DFT results

crystal & symmetry & system & theory & remark & surface energy per unit area [J/m^2] \\
\hline
trigonal Sc3GeS2(11-20) & P-3m1, No. 164 & 7.4-Å-thick slab & DFT-PBEsol & - & 1.32 \\
NaAcTe2 & R-3m & (11-20) surface, 9.4 Å film & DFT (r2SCAN) & - & 0.58 \\
MgHfSb & P4/nmm & (001) surface, 22.0 Å film & hybrid DFT (HSE06) & doubtful: it includes the strain energy of another functional's geometry & 0.60 \\
tetragonal Zr5C2N3(110) & I4/mmm, No. 139 & 9.2-Å-thick slab & MACE-MPA-0 (machine-learned potential) & - & 1.71 \\
rhombohedral Zn3Hg2SeTe4(11-20) & R3m, No. 160 & 6.5-Å-thick slab & hybrid DFT (HSE06) & - & 0.22 \\
Cu7Al3 & C2/m & (100) surface, 19.2 Å film & hybrid DFT (HSE06) & doubtful: it includes the strain energy of another functional's geometry & 1.65 \\
tetragonal Zn2NiSc3(110) & P4/mmm, No. 123 & 9.1-Å-thick slab & DFT (LDA) & doubtful: it includes the strain energy of another functional's geometry & 1.75 \\
Ti3CuAl2 & P2/m & (001) surface, 6.8 Å film & vdW-DF3-opt2 & doubtful: it includes the strain energy of another functional's geometry & 1.96 \\
rhombohedral La2PTe(11-20) & R3m, No. 160 & 4.2-Å-thick slab & DFT-PBEsol & - & 0.92 \\
Cu3Ge & Pm-3m & (311) surface, 5.5 Å film & PET-MAD-S 1.6 (machine-learned potential) & - & 1.31 \\
Nb3Ag2 & I4/mmm & (110) surface, 9.5 Å film & PET-MAD-S 1.6 (machine-learned potential) & - & 1.78 \\
TiTa8 & I4/mmm & (100) surface, 19.6 Å film & DFT-PBEsol & - & 2.78 \\